Task: estimate the PBEsol result for ReSe₄Sn in C2/m, No. 12 (remark: doubtful: it includes the strain energy of another functional's geometry).
Answer: formation energy -0.12 eV atom⁻¹

Q: What does RPA@r²SCAN give for MoNi₃ in P6₃/mmc, No. 194?
A: The formation energy is 0.01 eV atom⁻¹.

Q: What does PBEsol give for Al₇InN₂Sb₆ in Pmm2, No. 25?
A: The formation energy is -0.05 eV atom⁻¹.

Task: estimate the TPSS result for Sr2Ti2Sb2OF2 in I4/mmm (remark: doubtful: it includes the strain energy of another functional's geometry).
Answer: formation energy -2.28 eV atom⁻¹